Zn4Si3GeN8 (P1) was studied in PBE+D3(BJ) (remark: doubtful: it includes the strain energy of another functional's geometry), where its ΔH_mix relative to ZnGeN2 (P21/c) and ZnSiN2 (P21/c) equals 4.346 meV per atom.